According to DFT-r2SCAN, chromium sesquisulfide [R-3c] has a G of 64 GPa and a Young's modulus E of 159 GPa. According to DFT-r2SCAN, CuBS2 [P-42m] has a magnetic moment per atom of 0.0 Bohr magnetons per atom. According to DFT-r2SCAN, AgSiTa3 [P4/nmm] has a formation energy per atom of -0.1 eV per atom. At the r2SCAN+rVV10 level, K4Mo2O9 [Cm] shows a formation energy per atom of -2.1 eV per atom. According to a fit to the RPA's screening (on r2SCAN's bands), niobium dioxyfluoride [R3] has a range-separation parameter of 1.18 Å⁻¹. At the the RPA on a reaction (on r2SCAN's orbitals, with some energies from r2SCAN) level, ZnTiN2 [Pna21] (reaction: uptake_O2) (remark: with the correction of another form of a product) shows a RPA energy released on O2 uptake of 6.37 eV per molecule. At the DFT-r2SCAN level, AlLa2MnSi2 [P-3m1] shows a magnetic moment per atom of 0.0 Bohr magnetons per atom. At the DFT-r2SCAN level, BeHMnO5Si [P21/c] shows an incompressibility of 116 GPa. At the AFQMC on the volume (with the RPA's size correction and r2SCAN+rVV10's curve) level, Cs2Te [Fm-3m] shows an equilibrium volume V_0 from auxiliary-field QMC of 57.80 A^3/atom and a B_0 (AFQMC) of 12 GPa. At the DFT-r2SCAN level, B2 HfNi [Pm-3m] shows a computed band gap E_g of 0.0 eV. At the DFT-PBEsol level, OsTeTm2 [P63/mmc] shows a formation energy per atom of -0.5 eV per atom. At the DFT-r2SCAN level, Ba3MgTe4 [Pnma] shows a mass density of 4.93 g/cc, an E_hull (compound itself excluded from the hull) of 71 meV/atom and an atomization energy per atom of 3.90 eV per atom.